DFT results

Within HSE06 hybrid DFT, an added W atom (bonded to 5 O at 1.75 to 1.96 Å; 2.2 Å into the amorphous InGa3Zn2O8 from the interface) at W on Ga's site with added H (charge +4; 2.5 Å into the amorphous InGa3Zn2O8 from the interface) in a stack of a-Al2O3 on a-InGa3Zn2O8 (remark: one small model of the interface; includes a wider rearrangement of the stack; an unsure alignment; a lower structure may be missing) is found to have an IAO partial charge on W in the ground state of 2.05 e.